crystal; symmetry; system; theory; remark; result
Al₂O₃; -; Al recoil, corundum structure, bonded to 6 O, 190-atom cell at 0 K, kicked along [0.22 -0.47 0.25 1], 41° from pointing at a bonded neighbour, on a line that passes 0.7 Å from the Al atom 2.6 Å ahead, one trajectory after a recoil of 39.1 eV; HSE06 on r2SCAN geometries; not checked against measurements; potential energy over the perfect crystal's (at the trajectory's highest frame) 25.25 eV
InP; F-43m; recoiling P atom, bonded to 4 In, 144-atom cell at 0 K, kicked about 3° off [100], 52° from pointing at a bonded neighbour, on a line that passes 1.9 Å from the In atom 4.5 Å ahead, one trajectory after a recoil of 10.9 eV; r2SCAN molecular dynamics; -; "potential energy over the perfect crystal's (at 38.62 fs) 6.10 eV; potential energy over the perfect crystal's (at 58.64 fs) 8.53 eV; potential energy over the perfect crystal's (at 88.5 fs) 9.23 eV; potential energy over the perfect crystal's (at 130.24 fs) 8.86 eV; potential energy over the perfect crystal's (at 192.85 fs) 8.45 eV; potential energy over the perfect crystal's (at 291.98 fs) 8.07 eV"
BN; F-43m, #216; N recoil, bonded to 4 B, 184-atom cell at 0 K, kicked along [1 0.08 0.09], 55° from pointing at a bonded neighbour, on a line that passes 0.5 Å from the N atom 3.6 Å ahead, one trajectory after a recoil of 29.7 eV; r2SCAN molecular dynamics; -; "potential energy over the perfect crystal's (at 25.77 fs) 25.94 eV; potential energy over the perfect crystal's (at 39.66 fs) 24.39 eV; potential energy over the perfect crystal's (at 57.88 fs) 20.78 eV; potential energy over the perfect crystal's (at 88.25 fs) 20.97 eV; potential energy over the perfect crystal's (at 129.63 fs) 20.89 eV"
Sb₂Te₃; -; Te recoil, tetradymite structure, bonded to 6 Sb, 140-atom cell at 0 K, at r2SCAN+rVV10's lattice, kicked about 3° off the line of one of its bonds, towards that neighbour, 3° from pointing at a bonded neighbour, 132° from the c axis, on a line that passes 0.2 Å from the Sb atom 3.2 Å ahead, one trajectory after a recoil of 9.09 eV; r2SCAN molecular dynamics; -; potential energy over the perfect crystal's (at 881.56 fs) 3.10 eV
WS₂; -; W recoil, 2H polytype, bonded to 6 S, 150-atom cell at 0 K, at r2SCAN+rVV10's lattice, kicked about 3° off [0001], 48° from pointing at a bonded neighbour, on a line that passes 0.2 Å from the S atom 4.7 Å ahead, one trajectory after a recoil of 15.7 eV; HSE06 on r2SCAN geometries; not checked against measurements; potential energy over the perfect crystal's (at the trajectory's highest frame) 14.35 eV